DFT results

compound & symmetry & theory & remark & alloy formation enthalpy from the P213 parent compounds IrAsTe and IrAsSe [meV per atom] \\
\hline
ordered IrAsTe$_{0.75}$Se$_{0.25}$ & R3, No. 146 & TPSS & doubtful: it includes the strain energy of another functional's geometry & 17.21 \\